Computed values

r2SCAN meta-GGA gives anti-NiAs-type RhB a formation energy per atom of -0.4 eV per atom.